Calculated properties

PBE gives a (11-20)-oriented Ga3PAsSb surface in No. 156 (film 6.1 angstroms in thickness) an ionization potential (IP) of 4.98 eV.